Calculated properties

Formula  Space group  System  Functional  Result
orthorhombic Sr₂PtZn₃Ga₄  C222  substitutional Al on the Zn site (5-fold site), substituted fraction x = 1/9  vdW-DF-cx  electronic DOS in a window of about ±0.4 eV centered on the Fermi energy 0.423 states/eV per atom
MgPd14In  P4/mmm  -  DFT (r2SCAN)  electronic DOS in a window of about ±0.4 eV centered on the Fermi energy 1.112 states/eV per atom
hexagonal Ta₂V₃Rh  P6₃/mmc  substitutional Hf on the Ta site, substituted fraction x = 1/12  HISS  electronic DOS in a window of about ±0.4 eV centered on the Fermi energy 0.595 states/eV per atom
trigonal IrSn  P3̄m1  substitutional As on the Sn site, substituted fraction x = 1/18  r2SCAN+SOC  electronic DOS in a window of about ±0.4 eV centered on the Fermi energy 0.421 states/eV per atom
tetragonal CaAg₅F₈  I4̄  -  HSE12s  electronic DOS in a window of about ±0.4 eV centered on the Fermi energy 0.220 states/eV per atom
rhombohedral Sc₃Pt₄In  R3̄m  neutral Sc monovacancy (14-fold site), 32-atom simulation cell  hybrid DFT (HSE06)  electronic DOS in a window of about ±0.4 eV centered on the Fermi energy 0.404 states/eV per atom
Hf2VC3  I4/mmm  B substituting for C (next to 2 Hf and 4 V), 1 in 15  r2SCAN+SOC  electronic DOS in a window of about ±0.4 eV centered on the Fermi energy 0.316 states/eV per atom
tetragonal MgLa₂Si₂  P4/mbm  substitutional Ce on the La site, substituted fraction x = 1/12  DFT-PBEsol  electronic DOS in a window of about ±0.4 eV centered on the Fermi energy 0.768 states/eV per atom; DOS spin polarization near EF 14.44 %; total magnetic moment per cell 0.337 μB; largest atomic spin magnetic moment 0.354 μB